{"formula": "N_O defect near the interface between amorphous Al2O3 and the amorphous InGaZnO4 beneath it", "case": "6.5 Å into the amorphous InGaZnO4 from interface 1", "xc": "r2SCAN", "remark": "one site in one model; shallow levels aren't counted; includes a wider rearrangement of the stack", "stable charge with the Fermi level at the VBM of amorphous InGaZnO4 [e]": 3, "stable charge with the Fermi level at the CBM of amorphous InGaZnO4 [e]": -1}